Simulation summary

We ran r²SCAN on CsBC$_3$ClF$_9$ (space group P2$_1$3, #198) and found that its absolute value of eQV_zz/h at the chlorine nucleus is 42.4 MHz and its highest nuclear quadrupole resonance frequency of chlorine is 21.2 MHz. When SrLaPt$_2$Ga$_2$ (space group P$\bar{3}$m1, #164) is calculated with r²SCAN, the absolute value of eQV_zz/h at the lanthanum nucleus is 42.2 MHz, the highest nuclear quadrupole resonance frequency of lanthanum is 9.05 MHz, the V$_{zz}$(Ga) is 14.7 ×10²¹ V/m², the asymmetry parameter of the electric field gradient at Ga is 0.00, the absolute value of eQV_zz/h at the gallium nucleus is 60.9 MHz and the highest nuclear quadrupole resonance frequency of gallium is 30.5 MHz. When Na$_3$Cr$_2$ZrTe$_6$ (space group C2/m, #12) is calculated with r2SCAN+rVV10, the absolute value of eQV_zz/h at the zirconium nucleus is 1.91 MHz and the highest nuclear quadrupole resonance frequency of zirconium is 0.569 MHz. We ran r²SCAN on CaNi$_4$Zn$_8$ (space group I4/mmm, #139) and found that its absolute value of eQV_zz/h at the nickel nucleus is 12.8 MHz and its highest nuclear quadrupole resonance frequency of nickel is 6.40 MHz. We ran r²SCAN on ScMnAl5 (space group P4/mmm) and found that its absolute value of eQV_zz/h at the manganese nucleus is 8.35 MHz and its highest nuclear quadrupole resonance frequency of manganese is 2.51 MHz. We ran r²SCAN on Ba$_2$Ag$_4$GaSn$_3$ (space group P$\bar{4}$m2, #115) and found that its absolute value of eQV_zz/h at the gallium nucleus is 17.4 MHz and its highest nuclear quadrupole resonance frequency of gallium is 8.68 MHz. We ran r2SCAN+U on Sr4MnSn3O12 (space group Im-3m) and found that its absolute value of eQV_zz/h at the manganese nucleus is 0.053 MHz, its highest nuclear quadrupole resonance frequency of manganese is 0.016 MHz, its V$_{zz}$(Sn) is 5.75 ×10²¹ V/m² and its asymmetry parameter of the electric field gradient at Sn is 0.00. When PdAu$_2$Sb$_6$ (space group P$\bar{3}$1m, #162) is calculated with r2SCAN+rVV10, the absolute value of eQV_zz/h at the antimony nucleus is 60.5 MHz and the highest nuclear quadrupole resonance frequency of antimony is 16.1 MHz. When Pd$_4$Zn$_2$InSn (space group P4/mmm, #123) is calculated with r²SCAN, the absolute value of eQV_zz/h at the indium nucleus is 9.28 MHz, the highest nuclear quadrupole resonance frequency of indium is 1.55 MHz, the V$_{zz}$(Sn) is 0.90 ×10²¹ V/m² and the asymmetry parameter of the electric field gradient at Sn is 0.00. When CuNiTeO$_6$ (space group P4$_2$nm, #102) is calculated with r2SCAN+U, the absolute value of eQV_zz/h at the nickel nucleus is 21.1 MHz, the highest nuclear quadrupole resonance frequency of nickel is 10.6 MHz, the V$_{zz}$(Te) is -5.09 ×10²¹ V/m² and the asymmetry parameter of the electric field gradient at Te is 0.66. When Ba$_3$SrNb$_2$O$_9$ (space group P6$_3$/m, #176) is calculated with r²SCAN, the absolute value of eQV_zz/h at the niobium nucleus is 46.0 MHz and the highest nuclear quadrupole resonance frequency of niobium is 7.66 MHz. When CsNaLaCl$_5$ (space group C2/c, #15) is calculated with r2SCAN+rVV10, the absolute value of eQV_zz/h at the sodium nucleus is 1.78 MHz, the highest nuclear quadrupole resonance frequency of sodium is 0.928 MHz, the V$_{zz}$(La) is 6.82 ×10²¹ V/m², the asymmetry parameter of the electric field gradient at La is 0.45, the absolute value of eQV_zz/h at the lanthanum nucleus is 34.0 MHz and the highest nuclear quadrupole resonance frequency of lanthanum is 7.13 MHz.